How well do first-principles methods describe PbPdF4 (I4/mcm)?

Lattice constant c
- calculated, HSE06: 10.85 Å
- calculated, r2SCAN: 10.78 Å
- calculated, PBE: 10.92 Å
- experiment: 10.833 Å (KBrF4 type)

Lattice constant a
- calculated, PBE: 5.991 Å
- calculated, HSE06: 5.938 Å
- calculated, r2SCAN: 5.897 Å
- experiment: 5.873 Å (KBrF4 type)

Density
- calculated, PBE: 6.59 g/cm³
- calculated, r2SCAN: 6.9 g/cm³
- calculated, HSE06: 6.77 g/cm³
- calculated, r²SCAN+rVV10: 7.02 g/cm³
- calculated, PBE0: 6.78 g/cm³
- calculated, optB86b-vdW: 6.83 g/cm³
- experiment: 6.92 g/cm³ (KBrF4 type, X-ray)